Calculated properties

Q: What does r²SCAN+rVV10 give for TbH2Br (space group No. 166)?
A: The heat capacity per unit mass at constant volume and 298 K is 0.247 kJ/(kg K).